First-principles data

amorphous HfO2 on amorphous SiO2, Hf atom (bonded to 6 O at 1.98 to 2.13 Å; 3.5 Å from the defect's centre; 3.4 Å into the amorphous HfO2 from the interface) at interstitial H (charge +1; 5.8 Å into the amorphous HfO2 from the interface) in a stack by HSE06 (remark: one small model of the interface) -> intrinsic-atomic-orbital (IAO) charge of Hf (ground state) 1.54 e